Simulation summary

[SevenNet-l3i5 (machine-learned potential)] CuS₃ScSn (P2₁/m, #11) (remark: without LO-TO splitting): highest zone-center phonon = 285 cm⁻¹
[GGA-PBEsol] ordered TaSi₁.₅Ge₀.₅C₂ (I-4m2, #119), under biaxial strain of -4.5% in the (110) plane (remark: doubtful): energy relative to the unstrained cell = 39.47 meV/atom
[GGA-PBEsol] KIO3 (Pmn21): mean electronic relative permittivity = 4.129, long-wavelength refractive index (mean over directions) = 2.032; vs experiment: KIO3 (triclinic, P1): refractive index 1.828 (single crystal, at 500 nm, middle principal value)
[r²SCAN] RbK2ReO4 (I-4), at 15 GPa: lowest optical phonon at the zone centre (negative if imaginary) = 103.8 cm⁻¹, mean electronic relative permittivity = 3.429, long-wavelength refractive index (mean over directions) = 1.852, birefringence (extraordinary less ordinary index) = -0.141
[r2SCAN+SOC] Cu2CdSnS2Te2 (Fmm2), at 2 GPa: volume = 24.7 Å³ per atom
[GGA-PBEsol] As₂C₂Ti₃V (P3m1, #156): phonon-limited resistivity at 300 K = 45.1 μΩ cm
[r²SCAN] SiZr₂ (I4/mcm, #140), under biaxial strain of +0.8% in the (001) plane: strain normal to the (001) plane = -0.462 %
[r2SCAN+rVV10] BiK₂S₃SeY (Pm, #6): volume = 26.9 Å³ per atom
[PET-MAD-S 1.6 (machine-learned potential)] CaHfO₈V₂ (I-4m2, #119): lowest optical phonon at the zone centre (negative if imaginary) = 85.52 cm⁻¹, mean lattice thermal conductivity at 300 K = 5.092 W/(m K), lattice thermal conductivity across the c axis at 300 K = 4.340 W/(m K), lattice thermal conductivity along the c axis at 300 K = 6.595 W/(m K), mean lattice thermal conductivity at 300 K with a single isotope of each element = 5.103 W/(m K)
[GGA-PBEsol] Al₄PtSi (P4/mmm, #123): formation energy = -0.46 eV per atom
[r²SCAN] BaO₈P₂Si (C2/m, #12), uniaxial [010] strain of -3%: volume = 12.4 Å³ per atom
[OFR2] Al₃Mg₂O₈Sc (R-3m, #166): formation energy = -3.09 eV per atom
[GGA-PBEsol] ordered Sc₀.₅Ga₀.₅N (R-3m, #166), uniaxial [11-20] strain of +0.8%: energy relative to the unstrained cell = 0.525 meV/atom, uniaxial stress, positive in tension = 2.272 GPa
[GGA-PBEsol] MgSe (P4₂/mnm, #136): lowest optical phonon at the zone centre (negative if imaginary) = 23.91 cm⁻¹
[r²SCAN] Pd₆YZn (P4/mmm, #123): volume = 15.9 Å³ per atom
[r2SCAN+D3(BJ)] Sb4O2S2TeSe (Cm), -1% uniaxial strain along [010]: lattice constant a = 11.54 Å, lattice constant b = 4.060 Å, lattice constant c = 10.43 Å, density = 5.532 g/cm³, mean distance to the nearest neighbour = 2.332 Å, shortest distance from S to its first shell of neighbours = 2.430 Å